Computed values

Sn-substituted InAlP2 (P-4m2, 6.25% of Al atoms replaced, dopant density 6.8×10²⁰ cm⁻³), ordered alloy, periodic array of neutral dopants, at the undoped r2SCAN lattice, no spin-orbit coupling | TASK on r2SCAN geometries (remark: not checked against measurements; other states lie between the host-like edges; the band edge that is followed isn't the host's outermost in this method) | theoretical doped-minus-undoped band gap difference using the host-like band edges: -0.011 eV